Computed values

Ba4BO7 (P1), distant pair by r2SCAN -> minimum distance between the two boron atoms 3.918 Å